Calculated properties

SevenNet-0 (machine-learned potential) predicts that monoclinic Cd₂Hg₂Se₃S [Pm] has a G_VRH of 11.98 GPa, a Young's modulus E in the Hill approximation of 32.99 GPa, a Poisson's ratio (Hill) of 0.377, an isotropic aggregate VP of 3.099 km s⁻¹, a transverse elastic wave velocity in the polycrystal of 1.379 km s⁻¹ and a Debye temperature derived from elastic moduli of 149.9 K.

PET-OMAD-S (machine-learned potential) predicts that monoclinic BiSbSe₃ [C2/m] (remark: doubtful: it relaxed to a cell whose proportions differ from the given one's by over 8%) has a G_VRH of 11.61 GPa, a Young's modulus E in the Hill approximation of 30.30 GPa, a Poisson's ratio (Hill) of 0.305, an isotropic aggregate VP of 2.442 km s⁻¹, a transverse elastic wave velocity in the polycrystal of 1.293 km s⁻¹ and a Debye temperature derived from elastic moduli of 143.2 K.

SevenNet-0 (machine-learned potential) gives tetragonal Sr₄SSe₃ [P4/mmm] a G_VRH of 22.97 GPa, a Young's modulus E in the Hill approximation of 58.48 GPa, a single-crystal elastic constant C11 of 71.78 GPa, a single-crystal elastic constant C12 of 35.55 GPa, a single-crystal elastic constant C13 of 21.06 GPa and a single-crystal elastic constant C33 of 87.16 GPa.

PET-OMat-S (machine-learned potential) gives monoclinic Cr₃SnO₈ [P2] a G_VRH of 90.22 GPa, a Young's modulus E in the Hill approximation of 230.9 GPa, a Poisson's ratio (Hill) of 0.280, an isotropic aggregate VP of 7.476 km s⁻¹, a transverse elastic wave velocity in the polycrystal of 4.136 km s⁻¹ and a Debye temperature derived from elastic moduli of 625.2 K.

DFT (r2SCAN) predicts that triclinic La₄AlGa₃O₁₂ [P1̄] has a G_VRH of 90.57 GPa, a Young's modulus E in the Hill approximation of 233.5 GPa, a Poisson's ratio (Hill) of 0.289, an isotropic aggregate VP of 6.578 km s⁻¹ and a transverse elastic wave velocity in the polycrystal of 3.582 km s⁻¹.

MACE-MPA-0 (machine-learned potential) predicts that monoclinic TiCrPd₄ [C2/m] (remark: not the ground state) has a G_VRH of 53.96 GPa, a Young's modulus E in the Hill approximation of 144.1 GPa, a Poisson's ratio (Hill) of 0.335, an isotropic aggregate VP of 4.771 km s⁻¹, a transverse elastic wave velocity in the polycrystal of 2.376 km s⁻¹ and a Debye temperature derived from elastic moduli of 320.3 K.

PET-OMat-S (machine-learned potential) predicts that hexagonal YNi₂Cd [P6₃/mmc] has a G_VRH of 31.69 GPa, a Young's modulus E in the Hill approximation of 85.52 GPa, a single-crystal elastic constant C11 of 138.2 GPa, a single-crystal elastic constant C12 of 86.42 GPa, a single-crystal elastic constant C13 of 69.63 GPa and a single-crystal elastic constant C33 of 127.0 GPa.

PET-OMat-S (machine-learned potential) gives Rh2Co8Ni [C2/m] a G_VRH of 84.60 GPa, a Young's modulus E in the Hill approximation of 215.0 GPa, a Poisson's ratio (Hill) of 0.271, an isotropic aggregate VP of 5.295 km s⁻¹, a transverse elastic wave velocity in the polycrystal of 2.968 km s⁻¹ and a Debye temperature derived from elastic moduli of 434.8 K.

PET-OMat-S (machine-learned potential) predicts that orthorhombic CeCuHf₂N₄ [Cmcm] has a G_VRH of 126.7 GPa, a Young's modulus E in the Hill approximation of 313.4 GPa, a Poisson's ratio (Hill) of 0.237, an isotropic aggregate VP of 5.947 km s⁻¹, a transverse elastic wave velocity in the polycrystal of 3.490 km s⁻¹ and a Debye temperature derived from elastic moduli of 498.9 K.

PET-MAD-S 1.6 (machine-learned potential) predicts that tetragonal Pd₅Cu₃ [I4mm] has a G_VRH of 55.74 GPa, a Young's modulus E in the Hill approximation of 149.7 GPa, a single-crystal elastic constant C11 of 212.6 GPa, a single-crystal elastic constant C12 of 126.7 GPa, a single-crystal elastic constant C13 of 139.4 GPa and a single-crystal elastic constant C33 of 189.6 GPa.

r²SCAN+rVV10 gives trigonal Mo₂Pt₂Se₅Te₃ [P3m1] a G_VRH of 23.14 GPa, a Young's modulus E in the Hill approximation of 58.03 GPa, a single-crystal elastic constant C11 of 129.5 GPa, a single-crystal elastic constant C12 of 33.71 GPa, a single-crystal elastic constant C13 of 23.22 GPa and a single-crystal elastic constant C33 of 29.34 GPa.

SG4 predicts that Ga4Al2As3Bi3 [P3m1] has a G_VRH of 23.84 GPa, a Young's modulus E in the Hill approximation of 62.21 GPa, a single-crystal elastic constant C11 of 86.85 GPa, a single-crystal elastic constant C12 of 41.09 GPa, a single-crystal elastic constant C13 of 30.83 GPa and a single-crystal elastic constant C33 of 99.08 GPa.

SevenNet-0 (machine-learned potential) gives Heusler FeCo₂Ga a G_VRH of 55.74 GPa, a Young's modulus E in the Hill approximation of 150.9 GPa, a single-crystal elastic constant C11 of 210.4 GPa, a single-crystal elastic constant C12 of 153.0 GPa, a single-crystal elastic constant C44 of 86.70 GPa and a Poisson's ratio (Hill) of 0.354.

MACE-MPA-0 (machine-learned potential) predicts that tetragonal Ta₃Al [P4/mmm] has a G_VRH of 63.87 GPa, a Young's modulus E in the Hill approximation of 171.6 GPa, a single-crystal elastic constant C11 of 224.5 GPa, a single-crystal elastic constant C12 of 176.2 GPa, a single-crystal elastic constant C13 of 140.3 GPa and a single-crystal elastic constant C33 of 281.7 GPa.

SevenNet-0 (machine-learned potential) gives cubic NaNiF₃ [Pm3̄m] a G_VRH of 31.40 GPa, a Young's modulus E in the Hill approximation of 82.90 GPa, an ω_max(Γ) of the simulation cell of 528.5 1/cm, a Poisson's ratio (Hill) of 0.320, an isotropic aggregate VP of 5.737 km s⁻¹ and a transverse elastic wave velocity in the polycrystal of 2.951 km s⁻¹.

MACE-MPA-0 (machine-learned potential) gives Au6InAl [P4/mmm] a G_VRH of 6.48 GPa, a Young's modulus E in the Hill approximation of 19.09 GPa, a single-crystal elastic constant C11 of 121.7 GPa, a single-crystal elastic constant C12 of 112.1 GPa, a single-crystal elastic constant C13 of 105.8 GPa and a single-crystal elastic constant C33 of 129.4 GPa.